| Compound | Symmetry | Theory | Result |
|---|---|---|---|
| CaIr2Al7 | I4/mmm | PET-OMat-S (machine-learned potential) | elastic constant C44 43.43 GPa; Poisson's ratio (Hill average) 0.284; longitudinal speed of sound in a polycrystal 5.037 km/s; transverse speed of sound in a polycrystal 2.765 km/s; elastic Debye temperature 348.7 K |
| Ge5SnS5Se | P3m1 | DFT-LDA | volume 20 Å³/atom |